Calculated properties

Crystal; Symmetry; System; Method; Hydrogen adsorption energy in the random phase approximation [eV]
BaPd2P2; P4/mmm, tetragonal; (001) surface plane; RPA, on RPBE's structures; 0.51